DFT results

compound  case  method  result
first intermediate in the aqueous oxidation of the Si-Si bond of SiF3-SiF3 (a cluster model of silicon) by HO2⁻  3 further explicit waters, etchant at 1 mol/L, multistep oxidation; at this point: adduct  ωB97M-V/SMD//B3LYP-D4  Wiberg bond index (WBI) for the Si-Si bond to the departing group 0.76; partial charge on the central Si from IAO population analysis 1.65 e; net atomic charge of the leaving Si from IAO population analysis 1.48 e; WBI(Si–O, new bond) 0.61
aqueous-phase intermediate in Si-Si bond oxidation of cluster SiH<sub>2</sub>(SiH<sub>3</sub>)-SiH<sub>3</sub> (silicon model) with H<sub>2</sub>O<sub>2</sub>  4 further explicit waters, etchant at 1 mol/L, multistep oxidation; at this point: with the bond whole  ωB97M-V/SMD//B3LYP-D4  Wiberg bond index (WBI) for the Si-Si bond to the departing group 0.94; partial charge on the central Si from IAO population analysis 0.15 e; net atomic charge of the leaving Si from IAO population analysis 0.51 e
second TS for breaking the Si-Si bond of SiF<sub>3</sub>-Si(OH)<sub>3</sub> (model cluster for silicon) by HF in water  3 further explicit waters, etchant at 1 mol/L, associative path; at this point: Si-Si breaks and H transfer  ωB97M-V/SMD//B3LYP-D4  Wiberg bond index (WBI) for the Si-Si bond to the departing group 0.07; partial charge on the central Si from IAO population analysis 2.05 e; net atomic charge of the leaving Si from IAO population analysis 0.91 e
first intermediate in the aqueous cleavage of the Si-Si bond of SiH2(NH2)-SiH3 (a cluster model of silicon-rich nitride) by HF  3 further explicit waters, etchant at 1 mol/L, associative path; at this point: adduct  ωB97M-V/SMD//B3LYP-D4  Wiberg bond index (WBI) for the Si-Si bond to the departing group 0.96; partial charge on the central Si from IAO population analysis 0.85 e; net atomic charge of the leaving Si from IAO population analysis 0.33 e; WBI(Si–F, new bond) 0.40
second transition state in the aqueous oxidation of the Si-Si bond of SiH3-SiH3 (a cluster model of silicon) by H2O2  6 further explicit waters, etchant at 1 mol/L, multistep oxidation; at this point: Si-O forms, Si-Si breaks, O-O breaks and 2 H transfers  ωB97M-V/SMD//B3LYP-D4  Wiberg bond index (WBI) for the Si-Si bond to the departing group 0.69; partial charge on the central Si from IAO population analysis 0.67 e; net atomic charge of the leaving Si from IAO population analysis 0.32 e
transition state in the aqueous oxidation of the Si-Si bond of SiH(SiH3)(OH)-SiH3 (a cluster model of silicon) by H2O2 with HF  3 further explicit waters, etchant at 1 mol/L, its parts already together, one-step oxidation; at this point: 2 Si-O bonds form, Si-Si breaks, O-O breaks and 3 H transfers  ωB97M-V/SMD//B3LYP-D4  Wiberg bond index (WBI) for the Si-Si bond to the departing group 0.72; partial charge on the central Si from IAO population analysis 0.84 e; net atomic charge of the leaving Si from IAO population analysis 0.26 e; Wiberg bond order (WBO) of the forming silicon–oxygen bond 0.55